MACE-MPA-0 (machine-learned potential) gives Sn2Ge3SeTe4 (R3m, rhombohedral) a lowest Γ-point phonon frequency excluding acoustic modes (imaginary reported as negative) of 29.21 1/cm.
N12 gives the Sn_Te^0 defect (site 1 of 3) in SnPb5Se3Te3 (Cm, monoclinic) (36-atom cell) (remark: doubtful: the moment doesn't fit the electron count, so bands are partly filled on this k-mesh) a total spin magnetic moment of the cell of 0.637 μ_B and a max. atomic spin moment ms of 0.087 μ_B.
MACE-MPA-0 (machine-learned potential) gives La2TeH4 (R-3m) a formation energy per atom of -0.94 eV atom⁻¹.
MS-B86bl gives the (100) surface of BaIn2Ga2 (I4/mmm) (4.7 Å film) an electronic density of states near the Fermi level (within about 0.2 eV) of 0.732 states/eV per atom.
SevenNet-l3i5 (machine-learned potential) gives Zn2MgS3 (Imm2, orthorhombic) a formation energy per atom of -1.01 eV atom⁻¹.
HSEsol gives Cu9SbAs2S12 (I-42m, tetragonal) an electronic density of states near the Fermi level (within about 0.4 eV) of 0.005 states/eV per atom.
rMS-RPBEl predicts that Ta2Mo (I4/mmm) has an electronic density of states near the Fermi level (within about 0.2 eV) of 0.945 states/eV per atom and an average Fermi velocity of 4.867 10⁵ m/s.
SevenNet-0 (machine-learned potential) predicts that a (10-10) slab of CoIrNb (P63/mmc, hexagonal) (10.9 Å film) has an E_surf of 1.75 J m-2.